Simulation summary

compound	symmetry	theory	net moment [μB per atom]
tetragonal Mg3NiO4	I4/mmm, tetragonal	r2SCAN+U	0.00